ZnCd4O5 (R3m), K_{i} by r²SCAN (remark: may include the filling of a band, with the framework broken) => binding energy Eb of one inserted K atom 1.12 eV